According to PBEsol+SOC, hexagonal tricobalt nitride (NSP calculation) has a DOS within ~0.2 eV of E_F of 1.716 states/eV per atom. According to rVV10, trigonal ReMoNb2Se8 [P3m1] (ε_biax = -1% in the (0001) plane) has a cell volume per atom of 21.8 Å^3/atom.